Crystal  Space group  System  Functional  Remark  ²⁷Al Fermi contact coupling A_iso [MHz]  ²⁷Al dipolar hyperfine coupling b (A∥ = a_iso + 2b) [MHz]
alpha-alumina  R3̄c, #167  C_O–Mg_Al, charge 0, spin 1/2, about C1 symmetry, nucleus: Al with 6 O at 1.83 to 1.98 Å, 2.88 Å from the atom with the most spin  PBEsol on HSE06 geometries  the isotropic part lacks core polarization  22.9  1.81
wurtzite AlN  P63mc  Ge on Al's site next to S on N's site, charge -1, spin 1/2, about Cs symmetry, nucleus: Al with 4 N at 1.89 to 1.92 Å and 1 Ge at 2.58 Å, 2.58 Å from the atom with the most spin, mean of 2 alike  r2SCAN on HSE06 geometries  the isotropic part lacks core polarization  4.32  5.86
wurtzite gallium nitride  P6₃mc, #186  Al_Ga–Zn_Ga, charge 0, spin 1/2, about C1 symmetry, nucleus: Al with 4 N at 1.86 to 1.91 Å, part of the defect, 3.83 Å from the atom with the most spin  HSE06  the isotropic part lacks core polarization  -2.37  0.25
rutile (titanium dioxide)  -  Al_Ti–Hᵢ, charge +1, spin 1/2, about C1 symmetry, nucleus: Al with 6 O at 1.87 to 1.96 Å, part of the defect, 1.94 Å from the atom with the most spin  HSE06  the isotropic part lacks core polarization  -19.6  1.06
c-silicon  -  Al_Si–Te_Si, charge 0, spin 1/2, about C3v symmetry, nucleus: Al with 3 Si at 2.40 Å and 1 Te at 2.69 Å, part of the defect, 4.27 Å from the atom with the most spin  PBEsol on HSE06 geometries  the cell is far too small for this state; the isotropic part lacks core polarization  6.93  1.35
hafnon (hafnium silicate)  -  Al_Si–F_O, charge +1, spin 1/2, about C1 symmetry, nucleus: Al with 3 O at 1.68 to 1.79 Å and 1 F at 1.73 Å, part of the defect, 1.79 Å from the atom with the most spin  DD-PBE0 on HSE06 geometries  the isotropic part lacks core polarization  -23.3  1.41